Relaxed structures from a DFT study of these cases:
- an O vacancy with added 2 H near the interface of Al-doped HfO2/SiO2 on Si(001)
- an O vacancy near the interface of Al-doped HfO2/SiO2 on Si(001)

They can include metastable forms and reference structures, such as a clean host or a free molecule. Learned potentials proposed many of the starting structures, and made any amorphous part.

A periodic cell (Al4H6Hf30O129Si122), relaxed in r2SCAN:
291
Lattice="10.8885 0 0 0 10.8885 0 1.0586 -0.7859 38.2747" pbc="T T T"
O 2.967 2.803 0.14
Si 9.397 9.19 0.301
Si 1.951 1.553 0.383
Si 9.941 4.248 0.453
Si 1.211 6.501 0.517
Si 7.244 6.92 0.538
Si 6.451 0.762 0.559
Si 4.801 9.932 0.631
Si 4.097 3.844 0.667
Si 0.212 2.604 1.655
Si 0.092 8.123 1.746
Si 8.304 10.77 1.7
Si 2.859 5.426 1.832
Si 8.395 5.36 1.831
Si 5.673 8.118 1.813
Si 2.978 10.846 1.772
Si 5.628 2.572 1.855
Si 9.703 1.273 3.025
Si 1.519 3.976 3.135
Si 7.005 3.988 3.132
Si 4.257 6.78 3.137
Si 1.539 9.47 3.052
Si 9.696 6.758 3.201
Si 7.037 9.427 3.205
Si 4.242 1.289 3.251
Si 0.178 -0.063 4.427
Si 5.636 -0.091 4.536
Si 8.377 2.633 4.463
Si 2.873 2.665 4.547
Si 0.18 5.36 4.5
Si 5.624 5.377 4.466
Si 2.882 8.13 4.477
Si 8.351 8.082 4.579
Si 7.001 1.3 5.848
Si 4.265 4.035 5.849
Si 1.544 6.739 5.838
Si 9.733 9.476 5.847
Si 1.505 1.284 5.861
Si 9.698 4.008 5.859
Si 6.959 6.718 5.888
Si 4.242 9.457 5.879
Si 2.877 -0.063 7.231
Si 8.356 -0.063 7.196
Si 5.623 2.664 7.198
Si 11.05 2.652 7.227
Si 2.911 5.394 7.199
Si 8.332 5.36 7.235
Si 5.595 8.089 7.237
Si 11.066 8.095 7.2
Si 4.259 1.312 8.575
Si 9.683 1.287 8.579
Si 1.551 4.031 8.553
Si 6.959 4.008 8.591
Si 4.237 6.732 8.599
Si 9.696 6.753 8.582
Si 1.51 9.449 8.579
Si 6.982 9.479 8.556
Si 11.023 -0.087 9.934
Si 5.634 -0.048 9.93
Si 8.309 2.627 9.931
Si 2.893 2.676 9.933
Si 11.091 5.394 9.916
Si 2.867 8.1 9.935
Si 8.318 8.126 9.938
Si 5.602 5.377 9.95
Si 1.516 1.278 11.246
Si 9.71 4 11.203
Si 4.248 9.468 11.244
Si 4.252 4.021 11.326
Si 1.529 6.758 11.333
Si 6.939 6.779 11.291
Si 9.646 9.486 11.344
Si 6.976 1.291 11.356
Si 8.377 5.39 12.515
Si 2.911 -0.053 12.586
Si 11.01 2.61 12.576
Si 5.614 2.666 12.703
Si 2.921 5.41 12.69
Si 5.537 8.134 12.671
Si 11.026 8.128 12.675
Si 8.288 -0.073 12.784
Si 1.499 3.986 13.873
Si 7.015 4.117 13.928
Si 4.234 1.277 14.027
Si 9.638 6.743 13.972
Si 1.549 9.499 13.966
Si 9.681 1.328 14.095
Si 4.239 6.759 14.142
Si 6.849 9.463 14.132
Si 2.666 2.504 15.242
Si 10.84 5.129 15.169
Si 6.177 5.891 15.216
Si 7.831 7.625 15.187
Si 0.52 0.24 15.29
Si 8.552 3.028 15.305
Si 2.972 8.318 15.419
Si 5.189 10.563 15.485
O 9.724 4.084 15.743
O 1.572 1.395 15.784
O 4.089 9.413 15.898
H 3.265 3.165 16.43
O 0.773 5.635 16.476
H 8.178 7.916 16.596
O 7.831 2.641 16.718
O 11.025 10.38 16.689
O 6.083 5.372 16.775
O 2.201 7.79 16.78
O 5.557 0.375 16.905
Si 1.085 6.842 17.483
O 10.596 7.59 17.848
O 9.811 1.458 17.919
Si 10.478 0.002 18.113
Si 8.347 2.1 18.154
O 3.959 5.171 18.228
Si 5.541 5.558 18.267
Si 5.947 0.186 18.476
O 9.397 9.8 18.603
O 7.316 1.011 18.68
O 6.262 9.518 18.734
O 5.666 7.055 18.821
O 1.63 6.171 18.862
O 8.158 7.63 19.029
Si 9.645 8.246 18.985
O 0.73 0.091 19.267
O 8.473 3.229 19.306
O 6.245 4.542 19.292
Si 2.949 5.472 19.433
O 4.851 0.758 19.521
Si 6.67 8.146 19.467
H 2.046 3.286 19.609
O 2.545 3.939 20.121
Si 7.457 4.075 20.236
O 10.368 8.108 20.415
O 3.612 6.237 20.651
Si 11.276 0.439 20.83
O 8.335 5.346 20.765
O 9.657 0.82 20.859
O 6.575 8.264 21.069
H 1.163 1.617 21.176
O 6.925 0.208 21.31
Hf 4.969 0.824 21.514
O 6.808 3.268 21.494
Si 8.413 0.472 21.809
O 0.695 10.133 21.866
Si 2.761 3.711 22.008
O 3.555 2.278 22.171
Si 8.946 5.824 22.171
O 3.901 10.271 22.189
O 10.58 5.849 22.306
O 1.949 7.804 22.257
Hf 10.878 8.292 22.289
O 1.207 3.54 22.437
O 8.726 7.394 22.55
Al 7.471 8.645 22.487
Hf 3.247 6.387 22.593
O 8.831 9.912 22.582
O 8.34 1.473 23.103
O 8.253 4.841 23.277
O 5.62 1.422 23.448
Hf 6.958 2.969 23.493
Al 11.439 4.8 23.455
O 4.355 7.721 23.491
Hf 2.894 9.391 23.615
O 1.946 5.739 24.133
O 6.876 8.992 24.096
O 0.857 8.891 24.237
O 5.214 3.737 24.439
Hf 3.95 2.014 24.533
Hf 8.778 -0.116 24.63
O 2.688 0.37 24.614
O 10.462 0.839 24.637
O 10.452 4.019 24.701
O 2.35 3.232 24.977
O 10.156 6.651 24.959
Hf 8.756 5.306 25.285
O 6.919 6.242 25.307
Hf 5.593 7.969 25.267
O 7.631 3.518 25.402
O 3.949 9.27 25.428
Hf 11.362 2.331 25.483
O 7.676 0.951 25.755
O 4.309 6.251 25.817
Hf 2.539 5.102 26.036
Hf 11.016 8.148 25.951
O 9.395 9.437 26.007
Hf 5.733 4.738 26.182
O 4.402 1.387 26.414
Hf 2.977 -0.204 26.696
O 1.56 1.362 26.89
O 3.966 4.033 27.032
O 1.382 6.668 26.994
Hf 8.158 2.28 27.135
O 1.029 4.168 27.149
O 6.436 8.53 27.087
O 1.503 9.26 27.12
O 10.144 2.271 27.195
O 8.846 4.728 27.29
O 6.343 3.238 27.602
O 9.777 7.429 27.567
O 6.207 5.85 27.932
Hf 8.634 9.143 27.95
Hf 10.558 5.571 28.093
O 3.9 9.038 28.205
O 8.036 0.295 28.258
Hf 4.474 2.397 28.325
Hf 1.049 2.5 28.545
O 3.126 0.756 28.601
Hf 2.082 7.952 28.628
Hf 5.668 7.657 28.762
O 3.63 6.576 29.007
O 10.187 9.648 29.095
Hf 7.121 4.66 29.246
O 2.793 3.286 29.25
O 5.489 0.873 29.434
O 8.032 2.778 29.407
O 7.659 8.184 29.396
O 10.926 4.048 29.527
O 11.614 6.625 29.624
Hf 3.905 -0.588 29.888
O 5.266 3.854 29.859
O 8.954 5.681 29.851
Hf 7.469 1 30.002
O 1.928 9.415 30.096
Hf 3.631 4.989 30.218
O 11.688 1.387 30.278
O 6.473 6.267 30.495
O 5.093 8.659 30.493
Hf 10.934 -0.553 30.726
Al 8.111 7.039 30.792
O 8.956 0.12 31.091
Hf 10.948 5.328 31.1
O 1.997 4.879 31.455
O 3.851 -0.056 31.768
O 6.607 0.329 31.801
O 4.069 6.138 31.805
Al 1.213 2.102 31.886
O 7.509 8.224 32.035
O 9.48 6.574 32.11
O 10.909 3.412 32.332
Hf 5.456 7.615 32.277
O 10.099 9.13 32.277
Si 5.188 0.031 32.63
O 11.471 0.581 32.633
O 2.745 2.443 32.615
O 0.945 7.058 32.557
Hf 7.983 10.016 32.746
Si 10.386 7.67 32.954
O 7.273 3.445 33.139
Hf 2.582 6.016 33.244
O 6.281 6.054 33.25
O 5.695 9.499 33.224
O 3.543 7.996 33.365
O 5.129 1.395 33.471
O 4.667 3.931 33.493
O 9.163 1.39 33.569
Si 3.935 2.481 33.687
Si 6.176 4.547 33.749
Si 10.689 0.897 34.024
Si 10.977 3.68 34.002
Si 8.304 2.705 34.18
O 1.079 4.89 34.179
O 9.438 3.829 34.524
O 10.125 7.943 34.548
O 11.418 2.216 34.628
O 7.624 -0.476 34.681
O 3.492 -0.443 34.661
Si 3.22 8.856 34.717
O 10.654 -0.371 35.002
O 3.48 5.848 35.012
O 1.639 8.63 34.998
O 3.51 2.118 35.224
O 6.558 4.544 35.305
O 7.515 2.046 35.415
Si 11.028 8.991 35.458
Si 7.085 0.524 35.836
Si 3.885 0.644 35.831
O 4.053 8.214 35.942
O 5.474 0.48 36.143
Si 3.902 6.638 36.334
Si 6.359 4.94 36.831
O 5.294 6.139 36.978
O 2.908 0.256 37.085
O 10.878 8.894 37.054
O 7.842 0.232 37.239
H 10.34 2.918 37.511
O 7.754 5.427 37.454
O 2.785 6.528 37.486
H 5.591 8.838 37.487
O 5.858 3.623 37.595
O 1.227 4.577 38.241
O 9.364 7.241 38.257

A periodic cell (Al4H6Hf30O129Si122), relaxed in r2SCAN:
291
Lattice="10.8885 0 0 0 10.8885 0 1.0586 -0.7859 38.2747" pbc="T T T"
O 2.999 2.795 0.123
Si 9.409 9.195 0.273
Si 1.971 1.558 0.394
Si 6.468 0.767 0.547
Si 9.976 4.248 0.454
Si 1.24 6.506 0.516
Si 7.263 6.917 0.529
Si 4.12 3.85 0.645
Si 4.825 9.931 0.627
Si 0.25 2.615 1.667
Si 0.122 8.14 1.725
Si 8.335 10.782 1.677
Si 3.013 -0.034 1.774
Si 5.663 2.587 1.837
Si 2.897 5.434 1.824
Si 8.429 5.367 1.822
Si 5.709 8.125 1.81
Si 9.742 1.273 3.02
Si 1.577 9.474 3.046
Si 1.567 3.986 3.137
Si 7.048 3.991 3.124
Si 4.301 6.782 3.132
Si 4.288 1.302 3.243
Si 9.738 6.77 3.186
Si 7.082 9.437 3.193
Si 0.227 -0.055 4.426
Si 5.691 -0.076 4.526
Si 8.427 2.642 4.456
Si 2.929 2.679 4.545
Si 0.231 5.378 4.492
Si 5.678 5.386 4.462
Si 2.932 8.139 4.468
Si 8.403 8.097 4.569
Si 7.06 1.308 5.844
Si 4.327 4.045 5.849
Si 9.757 4.019 5.85
Si 1.604 6.75 5.834
Si 9.789 9.482 5.847
Si 1.565 1.295 5.857
Si 7.02 6.73 5.88
Si 4.301 9.467 5.867
Si 2.947 -0.049 7.224
Si 8.421 -0.047 7.195
Si 0.229 2.67 7.223
Si 5.692 2.676 7.196
Si 2.981 5.412 7.196
Si 8.402 5.377 7.228
Si 0.246 8.107 7.198
Si 5.663 8.107 7.229
Si 1.626 4.05 8.549
Si 4.334 1.323 8.572
Si 9.76 1.3 8.576
Si 7.039 4.019 8.582
Si 4.316 6.748 8.595
Si 9.774 6.761 8.581
Si 1.584 9.462 8.571
Si 7.051 9.495 8.555
Si 11.11 -0.069 9.932
Si 5.713 -0.028 9.937
Si 2.971 2.693 9.924
Si 8.399 2.65 9.928
Si 0.289 5.409 9.925
Si 5.691 5.39 9.941
Si 2.948 8.119 9.927
Si 8.406 8.149 9.926
Si 1.599 1.303 11.246
Si 9.811 4.002 11.218
Si 4.317 9.489 11.245
Si 4.34 4.032 11.312
Si 1.62 6.783 11.338
Si 7.047 6.789 11.271
Si 9.741 9.501 11.341
Si 7.075 1.314 11.353
Si 8.503 5.422 12.513
Si 2.987 -0.016 12.595
Si 11.106 2.61 12.614
Si 5.637 8.141 12.625
Si 5.713 2.691 12.693
Si 3.013 5.416 12.677
Si 11.126 8.159 12.689
Si 8.409 -0.037 12.779
Si 1.61 3.994 13.889
Si 7.133 4.143 13.899
Si 4.343 1.298 14.022
Si 9.782 6.747 14
Si 1.614 9.562 13.994
Si 4.358 6.763 14.096
Si 6.965 9.472 14.056
Si 9.796 1.322 14.166
Si 7.958 7.671 15.143
Si 10.979 5.122 15.234
Si 6.32 5.938 15.165
Si 2.801 2.533 15.262
Si 8.649 3.056 15.302
Si 3.087 8.337 15.316
Si 5.323 10.542 15.413
Si 0.635 0.265 15.454
O 1.703 1.442 15.827
O 9.829 4.093 15.777
O 4.213 9.407 15.82
H 3.427 3.213 16.423
O 0.948 5.58 16.545
O 2.279 7.83 16.642
H 8.258 7.994 16.558
O 7.85 2.674 16.67
O 6.316 5.467 16.739
O 5.749 0.263 16.85
O 11.225 10.506 16.937
Si 1.255 6.879 17.449
O 10.715 7.569 17.752
O 9.544 1.254 17.974
O 4.142 5.371 18.091
Si 8.228 2.154 18.151
Si 5.699 5.761 18.183
Si 10.537 0.05 18.334
Si 5.958 0.162 18.458
O 5.762 7.301 18.647
O 6.974 1.383 18.768
O 6.734 9.674 18.795
O 1.919 6.478 18.866
O 9.737 9.674 18.934
O 8.303 7.559 18.986
Si 9.834 8.061 19.012
O 8.532 3.33 19.219
O 6.415 4.855 19.297
Si 3.102 5.475 19.31
O 4.642 0.343 19.365
Si 6.864 8.2 19.413
O 2.513 3.992 19.53
O 0.618 0.502 19.578
Si 7.565 4.189 20.18
O 10.521 7.566 20.383
H 0.664 2.915 20.71
O 3.807 5.949 20.699
O 8.568 5.319 20.803
Si 2.072 3.262 20.893
O 9.349 0.924 20.997
O 6.689 8.174 21.021
Si 10.93 0.434 21.111
O 6.571 0.41 21.271
Hf 4.552 0.712 21.322
O 3.096 2.091 21.286
O 6.823 3.391 21.394
Si 8.036 0.527 21.843
O 11.12 9.861 21.77
H 0.731 1.309 22.052
O 2.044 4.375 22.138
O 2.066 7.643 22.219
Hf 10.983 7.984 22.217
O 3.702 10.096 22.194
Si 9.036 5.705 22.274
Al 7.484 8.48 22.5
O 8.456 9.966 22.527
O 10.63 5.626 22.631
Hf 3.241 6.15 22.555
O 8.857 7.318 22.65
O 7.932 1.427 23.224
O 5.054 1.657 23.267
Hf 6.647 3.028 23.331
O 8.116 4.81 23.273
Al 0.864 4.438 23.558
O 4.315 7.504 23.573
Hf 2.909 9.194 23.7
O 6.875 8.844 24.126
O 0.858 8.601 24.242
O 5.003 3.949 24.269
O 2.003 5.646 24.309
O 1.87 2.995 24.404
O 10.339 3.77 24.533
Hf 8.438 -0.29 24.607
O 2.673 0.257 24.649
O 10.217 0.553 24.554
Hf 3.708 2.131 24.731
O 7.392 3.385 25.339
Hf 8.712 5.023 25.251
O 6.896 6.12 25.318
Hf 5.575 7.842 25.318
Hf 11.124 2.047 25.361
O 3.95 9.156 25.489
O 10.154 6.287 25.707
O 7.494 0.796 25.851
O 4.287 6.255 26.04
Hf 10.933 8.16 26.023
O 9.221 9.296 25.971
Hf 5.664 4.662 26.134
Hf 2.476 5.277 26.182
O 4.393 1.241 26.444
O 3.774 3.707 26.566
Hf 2.946 -0.278 26.69
O 1.581 1.467 26.751
O 10.016 2.175 27.12
O 0.915 4.243 27.084
O 1.418 6.786 27.052
O 6.378 8.489 27.105
O 1.373 9.3 27.132
Hf 7.997 2.179 27.158
O 8.642 4.583 27.316
O 6.188 3.189 27.578
O 9.818 7.601 27.81
O 6.08 5.797 27.912
Hf 10.362 5.627 27.975
Hf 8.543 9.192 27.974
O 3.8 9.028 28.226
O 7.857 0.312 28.313
Hf 4.359 2.325 28.299
Hf 0.93 2.566 28.431
O 2.997 0.726 28.589
Hf 1.987 7.958 28.683
Hf 5.581 7.623 28.77
O 3.538 6.543 29.005
O 10.09 9.912 29.023
O 2.719 3.364 29.067
Hf 7.039 4.642 29.208
O 7.912 2.765 29.405
O 10.796 4.061 29.427
O 7.573 8.211 29.403
O 5.345 0.881 29.472
O 11.554 6.587 29.594
O 5.165 3.819 29.831
O 8.847 5.695 29.78
Hf 3.8 -0.59 29.913
Hf 7.34 1.018 30.063
O 1.81 9.449 30.116
O 11.643 1.487 30.232
Hf 3.554 4.966 30.227
O 6.383 6.266 30.452
O 4.982 8.637 30.493
Hf 10.854 -0.448 30.69
Al 8.026 7.041 30.767
Hf 10.864 5.316 31.017
O 8.853 0.169 31.119
O 1.908 4.826 31.421
O 3.754 -0.098 31.802
O 6.498 0.265 31.812
O 3.986 6.112 31.808
Al 1.16 2.167 31.856
O 9.417 6.588 32.036
O 7.425 8.213 32.027
O 10.033 9.143 32.201
O 10.824 3.439 32.321
Hf 5.372 7.602 32.279
O 11.769 7.049 32.507
O 11.409 0.634 32.584
O 2.7 2.458 32.601
Si 5.09 -0.015 32.667
Hf 7.922 9.997 32.741
Si 10.329 7.685 32.882
O 7.225 3.427 33.109
Hf 2.496 6.009 33.238
O 6.227 6.033 33.208
O 3.468 7.988 33.34
O 5.606 9.459 33.263
O 5.061 1.375 33.465
O 4.632 3.913 33.51
O 9.11 1.395 33.569
Si 3.881 2.474 33.688
Si 6.14 4.534 33.732
Si 10.643 0.915 33.993
Si 10.905 3.695 33.992
Si 8.246 2.703 34.173
O 1.014 4.898 34.184
O 9.371 3.834 34.526
O 10.067 7.964 34.477
O 11.367 2.232 34.604
O 7.575 -0.486 34.667
O 3.422 -0.446 34.657
Si 3.167 8.848 34.698
O 10.632 -0.37 34.947
O 3.434 5.855 34.986
O 1.589 8.598 34.972
O 3.453 2.106 35.223
O 6.579 4.556 35.274
O 7.444 2.04 35.396
Si 10.979 8.988 35.412
Si 7.038 0.515 35.826
Si 3.837 0.634 35.833
O 4.025 8.216 35.909
O 5.428 0.459 36.126
Si 3.891 6.639 36.304
Si 6.367 4.95 36.803
O 5.3 6.151 36.914
O 10.832 8.898 37.007
O 2.882 0.253 37.1
O 7.819 0.232 37.215
O 7.754 5.434 37.444
H 10.383 2.909 37.512
O 2.802 6.526 37.477
H 5.606 8.831 37.484
O 5.852 3.635 37.559
O 1.263 4.576 38.24
O 9.388 7.23 38.245

A periodic cell (Al4H6Hf30O129Si122, charge +2), relaxed in r2SCAN:
291
Lattice="10.8885 0 0 0 10.8885 0 1.0586 -0.7859 38.2747" pbc="T T T"
O 2.977 2.758 0.093
Si 9.392 9.155 0.301
Si 1.945 1.525 0.382
Si 9.941 4.221 0.462
Si 1.204 6.469 0.534
Si 7.242 6.893 0.53
Si 6.445 0.734 0.564
Si 4.798 9.903 0.638
Si 4.085 3.812 0.655
Si 0.214 2.578 1.662
Si 8.305 10.744 1.696
Si 8.389 5.335 1.832
Si 2.857 5.392 1.837
Si 0.088 8.096 1.755
Si 5.674 8.087 1.815
Si 2.972 10.818 1.774
Si 5.625 2.552 1.851
Si 9.704 1.243 3.033
Si 1.52 3.947 3.149
Si 7.002 3.961 3.141
Si 4.258 6.748 3.144
Si 1.537 9.443 3.065
Si 9.69 6.731 3.21
Si 7.038 9.399 3.209
Si 4.239 1.266 3.253
Si 0.177 -0.091 4.444
Si 8.377 2.605 4.474
Si 0.178 5.334 4.513
Si 5.623 5.349 4.482
Si 2.883 8.099 4.489
Si 5.636 10.772 4.541
Si 2.875 2.638 4.562
Si 8.349 8.057 4.592
Si 1.506 1.257 5.879
Si 7.001 1.271 5.863
Si 4.265 4.008 5.87
Si 9.699 3.98 5.876
Si 1.545 6.71 5.857
Si 6.959 6.692 5.905
Si 4.245 9.43 5.892
Si 9.732 9.448 5.867
Si 2.881 -0.09 7.25
Si 8.356 -0.09 7.219
Si 5.625 2.636 7.218
Si 11.052 2.626 7.25
Si 2.909 5.364 7.226
Si 11.067 8.068 7.223
Si 8.334 5.334 7.255
Si 5.597 8.064 7.259
Si 4.261 1.286 8.598
Si 9.686 1.261 8.605
Si 1.549 4.002 8.589
Si 6.965 3.979 8.613
Si 4.24 6.704 8.623
Si 9.698 6.725 8.608
Si 1.512 9.424 8.601
Si 6.985 9.451 8.587
Si 5.638 -0.068 9.958
Si 11.027 -0.113 9.963
Si 2.897 2.643 9.97
Si 8.316 2.603 9.962
Si 5.61 5.347 9.975
Si 11.085 5.366 9.954
Si 2.868 8.072 9.958
Si 8.325 8.097 9.972
Si 1.514 1.248 11.29
Si 9.704 3.975 11.256
Si 6.949 6.743 11.326
Si 4.249 9.444 11.264
Si 6.985 1.268 11.39
Si 4.263 3.993 11.358
Si 1.527 6.736 11.364
Si 9.658 9.459 11.38
Si 2.909 -0.097 12.624
Si 11.018 2.591 12.628
Si 8.373 5.361 12.587
Si 5.627 2.643 12.744
Si 2.926 5.388 12.71
Si 5.541 8.108 12.681
Si 11.031 8.101 12.725
Si 8.3 -0.098 12.818
Si 1.52 3.972 13.917
Si 4.238 1.242 14.045
Si 7.004 4.092 14.016
Si 9.654 6.714 14.039
Si 1.564 9.452 14.034
Si 9.689 1.298 14.149
Si 6.861 9.418 14.146
Si 4.24 6.748 14.152
Si 10.879 5.11 15.241
Si 7.827 7.588 15.24
Si 0.557 0.227 15.324
Si 2.698 2.488 15.272
Si 6.132 5.883 15.277
Si 8.579 3.016 15.359
Si 2.997 8.27 15.5
Si 5.201 10.515 15.474
O 1.596 1.39 15.824
O 9.757 4.061 15.798
O 4.109 9.383 15.974
H 3.313 3.143 16.457
O 0.79 5.575 16.591
H 8.169 7.914 16.648
O 7.892 2.671 16.82
O 11.108 10.383 16.764
O 5.636 0.349 16.886
O 5.864 5.466 16.858
O 2.292 7.692 16.901
Si 1.165 6.752 17.601
O 9.925 1.5 18.026
O 10.69 7.567 17.956
Si 10.6 0.048 18.169
Si 8.431 2.083 18.209
Si 6.05 0.146 18.423
Si 5.455 5.507 18.389
O 3.932 4.976 18.538
O 7.443 0.918 18.68
O 6.262 9.464 18.736
O 9.513 9.859 18.699
O 1.652 6.064 19.018
Si 9.709 8.287 19
O 5.667 6.959 19.075
O 8.22 7.676 19.123
O 0.867 0.161 19.333
O 6.313 4.452 19.26
O 5.007 0.778 19.52
O 8.528 3.143 19.454
Si 6.696 8.13 19.515
Si 2.76 5.06 19.625
O 2.18 3.579 20.076
Si 7.483 4.065 20.254
O 10.452 8.229 20.455
O 8.288 5.377 20.807
Si 0.69 0.623 20.871
O 3.384 5.624 21.03
O 9.961 1.053 21.072
O 6.62 8.363 21.119
Si 2.018 2.575 21.345
O 7.145 0.322 21.357
Hf 5.177 0.964 21.452
O 6.816 3.284 21.547
Si 8.635 0.608 21.868
O 0.981 10.296 21.939
O 3.436 2.278 22.136
H 10.978 3.261 22.104
O 10.602 5.797 22.185
Si 8.965 5.895 22.162
O 4.094 10.414 22.16
O 2.02 7.908 22.334
Hf 10.911 8.476 22.274
O 0.975 3.359 22.489
Al 7.588 8.773 22.45
O 8.815 7.486 22.552
O 9.026 9.991 22.572
Hf 3.27 6.493 22.726
O 8.433 1.541 23.213
O 5.661 1.546 23.448
O 8.308 4.983 23.353
O 4.474 7.878 23.393
Hf 7.009 3.072 23.534
Hf 2.953 9.572 23.465
Al 11.241 5.203 23.711
O 2.037 5.666 24.085
O 7.034 9.215 24.107
O 0.819 9.054 24.251
H 11.168 -0.021 24.436
Hf 3.923 2.103 24.418
O 5.187 3.86 24.369
O 2.615 0.477 24.516
O 10.527 0.71 24.58
Hf 8.52 -0.175 24.667
O 10.428 6.575 24.682
O 10.405 4.045 24.768
O 2.336 3.283 24.985
Hf 5.575 8.065 25.226
O 6.94 6.39 25.291
O 3.972 9.4 25.323
O 7.607 3.742 25.421
Hf 8.766 5.525 25.424
Hf 11.399 2.393 25.453
O 7.666 1.114 25.747
O 4.315 6.363 25.737
Hf 11.034 8.158 25.902
O 9.397 9.465 25.976
Hf 5.744 4.81 26.14
Hf 2.558 5.114 26.076
O 4.351 1.455 26.319
Hf 2.976 -0.158 26.64
O 1.544 1.351 26.827
O 3.989 4.116 27.008
O 1.345 6.673 26.951
O 6.409 8.579 27.043
O 1.495 9.247 27.037
O 10.175 2.241 27.126
Hf 8.202 2.454 27.132
O 1.032 4.153 27.114
O 9.548 7.123 27.096
O 8.834 4.601 27.334
O 6.309 3.274 27.541
O 6.23 5.87 27.885
Hf 8.593 9.108 27.919
Hf 10.57 5.508 28.106
O 3.881 9.029 28.136
O 8.048 0.167 28.226
Hf 4.492 2.4 28.28
O 3.117 0.754 28.535
Hf 1.075 2.446 28.546
Hf 2.068 7.956 28.598
Hf 5.639 7.66 28.728
O 3.606 6.562 28.951
O 10.217 9.358 29.028
O 2.803 3.273 29.18
Hf 7.101 4.658 29.223
O 5.486 0.855 29.341
O 8.017 2.734 29.314
O 7.648 8.116 29.338
O 10.938 3.991 29.496
O 11.567 6.606 29.546
Hf 3.898 -0.601 29.843
O 5.261 3.826 29.81
O 8.955 5.656 29.806
Hf 7.459 0.946 29.936
O 1.932 9.4 30.041
O 11.68 1.311 30.224
Hf 3.635 4.987 30.2
O 5.081 8.651 30.438
O 6.459 6.23 30.454
Hf 10.883 10.247 30.686
Al 8.101 7.002 30.784
O 8.959 0.045 30.969
Hf 10.947 5.277 31.119
O 1.996 4.863 31.382
O 3.859 -0.05 31.702
O 6.613 0.339 31.747
O 4.049 6.152 31.754
Al 1.188 2.024 31.858
O 7.487 8.201 31.994
O 9.458 6.523 32.084
O 10.889 3.364 32.248
O 10.077 9.072 32.222
Hf 5.437 7.607 32.278
O 0.921 7.007 32.487
Si 5.182 0.052 32.588
O 11.419 0.501 32.56
O 2.717 2.41 32.562
Hf 7.946 9.998 32.744
Si 10.371 7.622 32.931
O 7.223 3.424 33.094
Hf 2.584 6 33.237
O 6.237 6.037 33.221
O 5.702 9.516 33.161
O 3.546 7.988 33.339
O 5.115 1.42 33.403
O 9.117 1.336 33.48
O 4.609 3.94 33.457
Si 3.897 2.472 33.656
Si 6.138 4.526 33.739
Si 10.949 3.628 33.935
Si 10.639 0.832 33.965
Si 8.26 2.664 34.123
O 1.045 4.849 34.072
O 9.412 3.778 34.437
O 11.395 2.156 34.523
O 10.106 7.895 34.51
O 3.479 -0.454 34.618
O 7.602 -0.513 34.652
Si 3.193 8.849 34.7
O 10.596 -0.425 34.942
O 1.603 8.612 34.912
O 3.424 5.856 34.996
O 3.478 2.092 35.18
O 6.544 4.51 35.279
O 7.503 1.998 35.362
Si 11.002 8.948 35.443
Si 7.065 0.488 35.833
Si 3.855 0.624 35.822
O 4.01 8.202 35.923
O 5.452 0.461 36.079
Si 3.876 6.628 36.34
Si 6.35 4.917 36.82
O 5.292 6.13 36.906
O 10.875 8.852 37.026
O 2.885 0.229 37.062
O 7.819 0.199 37.221
O 7.743 5.406 37.432
H 10.347 2.89 37.513
O 2.775 6.495 37.486
H 5.595 8.816 37.488
O 5.825 3.606 37.566
O 1.224 4.551 38.233
O 9.36 7.21 38.229
